DFT results

compound; symmetry; case; functional; remark; peak relaxation-time-normalized power factor at 300 K [×10¹⁰ W/(m K² s)]; peak relaxation-time-normalized power factor at 600 K [×10¹⁰ W/(m K² s)]; peak relaxation-time-normalized power factor at 900 K [×10¹⁰ W/(m K² s)]
Ca4OCl6; P63mc, #186; hole transport; r2SCAN + SOC; The holes are so heavy that they may hop rather than move in bands, which the calculation assumes; 5.4; 6.8; 6.5
Ti(IO3)4; P-1; electrons; r2SCAN + SOC; -; 6.0; 15; 19